DFT results

Crystal  Space group  System  Theory  Remark  Result
amorphous MoO3, OH coverage 4.1 nm⁻² (native MoOx model)  -  reaction Hf(NMe2)4 → Hf(NMe2)3* + NMe2* (Hf(NMe2)4 = tetrakis(dimethylamido)hafnium) at a full inhibitor layer of acetic acid (bound by AcOH + OH* → C2H3O2* + H2O; 4.1 per nm²), 1.46 nm² periodic slab, gas held at 10 Pa  transition-state theory on rev-vdW-DF2//r2SCAN+rVV10  not checked against measurements; a lower path may exist; a structure isn't fully relaxed; from a constrained structure, not a true saddle; includes a rearrangement of the surface; one patch of a glass that a learned potential made; other bonds change too; the product can fall back, so it assumes a further step that takes 1 s; the reference layer relaxed to a lower form; with estimated vibrations  lg(r_net / s⁻¹) per site, competing pathways excluded, T = 150 °C -4.9; lg(r_net / s⁻¹) per site, competing pathways excluded, T = 250 °C -7.0; lg(r_net / s⁻¹) per site, competing pathways excluded, T = 350 °C -8.5
cleavage of the Sn–O bond by H3PO4 in water for the Sn(OH)3-OSn(OH)3 cluster model of SnO2  -  microsolvated by 3 extra waters, 1 mol/L etchant, metal binds the entering ligand first  LC-ωPBE-D3(BJ)/SMD//B3LYP-D4  this method missed its lab check; rough, as its top isn't a saddle; the metal has fewer neighbors than in many solids, so may react far more easily than its film; the metal may hold too few waters; ωB97M-V's barriers on metals are below measured ones; forms with a further bridge, which can be much lower, were left out  activation free energy at 25 °C (largest rise from the reactants or any earlier minimum) 44.5 kJ mol⁻¹; log10 of the Eyring rate constant per bond (s⁻¹) at 25 °C and 1 M etchant 5.0
polar orthorhombic HfO2  Pca2_1  Mg incorporated on the Hf sublattice paired with N incorporated on the O sublattice (Mg_Hf–N_O), most favourable atomic arrangement for each defect charge  DD-r2SCAN  the supercell may bias an open shell's anisotropy; not checked against measurements  algebraically smallest eigenvalue of Pij, the elastic dipole tensor, in the +2 charge state with EF at the valence-band edge (positive if the crystal expands) -3.1 eV; intermediate principal component of the defect elastic dipole in charge state +2, Fermi energy at the valence-band maximum, positive for a defect that expands the host 4.3 eV; P1 in the +2 charge state for EF = Ev (elastic dipole principal values ordered P1 ≥ P2 ≥ P3, positive for dilatation of the crystal) 12.3 eV
a-Si3N4 surface bearing 4.3 NH2 groups and 4.3 NH groups per nm²  -  reaction [C2H3O2]* + MoO2Br2 → Br* + [C2H3O2]MoO2Br at a full inhibitor layer of acetic acid (bound by AcOH + NH2* → C2H3O2* + NH3; 4.3 per nm²), 1.16 nm² periodic slab, gas held at 10 Pa  transition-state theory on optB88-vdW//r2SCAN+rVV10  not checked against measurements; from a constrained structure, not a true saddle; its edge-sharing tetrahedra may be unusually reactive; one patch of a glass that a learned potential made; the slab has a lower form; with estimated vibrations  log10 of the rate constant from the adsorbed state in s⁻¹ at 400 °C -5.1
bcc Mo bicrystal containing interstitial N at an asymmetric Σ75 boundary, (3 -4 0)∥(2 -11 10), misoriented by 52.2°  -  site ranked 2 of 147 by stability with a machine-learned interatomic potential (1 = most stable), 0.67 solute atoms/nm²  r2SCAN + Landauer transport  this method missed its lab check on pure metals' clean boundaries  impurity-induced excess boundary resistance (resistance × area) 0.024 fΩ m²; Sharvin-corrected specific resistance 0.968 fΩ m²; mean reflection coefficient for electrons arriving from the (3 -4 0) grain 53.6 %; mean reflection coefficient for electrons arriving from the (2 -11 10) grain 52.9 %; Landauer G/A 0.5502 ×10¹⁵ S/m²
zincblende InP  -  Cl incorporated on the P sublattice (Cl_P), 1E20 defects/cc, defect charge +2, free-carrier scattering off  r2SCAN + T-matrix and Boltzmann transport  this method missed its lab check on dopants that give free carriers; the defect's scattering is probably a little low  kL (T = 300 K, boundary scattering length 20 nm) 3.58 W/(m K); kL (T = 300 K, boundary scattering length 100 nm) 6.89 W/(m K); kL (T = 300 K, boundary scattering length 1000 nm) 11.8 W/(m K)
a-HfO2/a-In3GaZn2O8 interface with a nearby oxygen vacancy  -  0.1 Å into the amorphous HfO2 from interface 1, total charge +1, reaction: H in the O vacancy → the vacancy + H on a nearby anion  HISS + transition-state theory with a kT/h prefactor  one path at one site in one model; not checked against measurements  log10(k_forward [s⁻¹]), ZPE included, at 125 °C -5.6; log10(k_forward [s⁻¹]), ZPE included, at 400 °C 2.2
gas-phase dissociative electron attachment e⁻ + GeMeBr3 → GeMeBr2⁻ + Br  -  -  CCSD(T)//ωB97X-D3(BJ)  not checked against measurements  thermochemical onset at 0 K 0.34 eV
HCOOH on clean α-Al2O3(0001)  -  coverage 0.73 per nm², reacted: split into CHO2 (on Al) and H (on O), 1 O-H bond opened  RPBE-D3//r2SCAN+rVV10  other products may be lower  reactive adsorption energy relative to the gas-phase molecule (negative = exothermic) -2.13 eV
L12 ZrIr3  Pm-3m  -  r2SCAN + Boltzmann transport with electron-phonon scattering  this method missed its lab check on Hall coefficients for a constant mean free path  weak-field ordinary Hall coefficient at 295 K 3.76 ×10⁻¹⁰ m³/C; Hall mobility limited by electron-phonon scattering at T = 295 K 41 cm² V⁻¹ s⁻¹
clean W(100)  -  one impact of a neutral 15 eV He atom, incident along the normal, on a line that passes 1.45 Å from W at the top and 1.35 Å from W 1.5 Å below the top, slab at 0 K  PBEsol on r2SCAN geometries  not checked against measurements; one trajectory, not a mean  lasting energy change (of the relaxed slab holding the He and whatever left it, at rest, over the untouched slab and the free projectile) 5.78 eV
hydroxylated monoclinic ZrO2(-111), with 4.5 bridging OH per nm², after adsorbing 6.0 HF per nm²  -  removal of one surface atom as ZrF4(g), 1.33 nm² cell  RPBE//r2SCAN+rVV10  not checked against measurements; a rebuilt layer, which a real surface needn't reach; an upper bound  ΔE_rem (minimum over sites found, any ligands supplied by the surface) 2.08 eV
In-Ga-Zn oxide (amorphous, 5:1:6 metal atomic ratio)  -  In atom (neighbours O at 2.01, 2.04, 2.22 and 2.51 Å; H at 1.89 Å; nearest metal In at 3.22 Å; 1.89 Å from the defect) at an O vacancy holding one H (charge +1; as H on metal; the missing O was bonded to 2 In and 2 Zn; nearest metals Zn at 2.0 Å, In at 2.2 Å, Zn at 2.2 Å, In at 2.3 Å and Ga at 3.7 Å)  r2SCAN  such values missed their lab check, which had only other elements; a learned potential made the glass  QCC C_Q for In-115 -430 MHz; asymmetry parameter η of the electric field gradient tensor 0.20
an isolated pair of neutral Rb and Te atoms  -  lowest electronic state found, classical scattering by the repulsive part of the potential, Te striking Rb at rest, by laboratory energy  scalar-relativistic r2SCAN  not checked against measurements  nuclear stopping cross section at 249 eV 675 eV Å²; nuclear stopping cross section at 748 eV 1230 eV Å²; nuclear stopping cross section at 2493 eV 2220 eV Å²; nuclear stopping cross section at 7479 eV 3490 eV Å²
the reactant complex of the gas-phase reaction WF6 + Si(NH2)4 → W(NHSi(NH2)3)F5 + HF  -  singlet; second reactant: a molecular model of an amino group; surface modeled: silicon nitride  ωB97M-V//ωB97X-D3(BJ)  not checked against measurements  ΔH(298 K) relative to separated reactants -49.6 kJ mol⁻¹
Mg segregant at the Al-terminated Mo(110)/α-Al2O3(0001) coincidence interface  -  substituting on the most compressed Mo site, one solute atom per 0.77 nm², matched at 11:4 surface cells, rotated by 7.1°, Al2O3 strained by 2.4% and -3.9%  r2SCAN  not checked against measurements; an idealized interface, with no sites tried inside the Al2O3; the cell's two interfaces act on each other across the thin layer  ΔE_seg (bulk Mo substitutional reference, negative = exothermic segregation) -1.40 eV